Computed values

With PBE0-D3(BJ)/SMD//B3LYP-D4 with 12 explicit outer waters, we obtain for the loss of H⁺ from [Ru(SO4)(H2O)5]⁺ to give [Ru(SO4)(OH)(H2O)4] in water (ligand, in any protonation state: sulfate) (remark: the same calculation in ωB97M-V/SMD missed its lab check; the method's mean absolute error on like measurements is 2.2 log units; a structure keeps a stray imaginary mode) an acidity constant pK_a at 25 °C of 2.9.
With r2SCAN-D4/SMD//B3LYP-D4 with no outer waters and a literature proton hydration energy, we obtain for [MoO2F2(H2O)2] = [MoO2F2(OH)]⁻ + H2O + H⁺ in water (remark: the same calculation in ωB97M-V/SMD missed its lab check; the method's mean absolute error on like measurements is 4.0 log units) an acidity constant pK_a at 25 °C of 1.2.
With r2SCAN-D4/SMD//B3LYP-D4 with 12 explicit outer waters, we obtain for the deprotonation of [Ge(OH)2(H2O)] to [Ge(OH)3]⁻ and H⁺ in aqueous solution (remark: the same calculation in ωB97M-V/SMD missed its lab check; the method's mean absolute error on like measurements is 2.6 log units) an acidity constant pK_a at 25 °C of 6.0.
Calculations on the acid dissociation [Ag(NH3)(H2O)3]⁺ ⇌ [Ag(NH3)(OH)] + 2 H2O + H⁺ in water with PBE0-D3(BJ)/SMD//B3LYP-D4 with no outer waters and a literature proton hydration energy (remark: the same calculation in ωB97M-V/SMD missed its lab check; the method's mean absolute error on like measurements is 4.1 log units) yield an acidity constant pK_a at 25 °C of 8.7.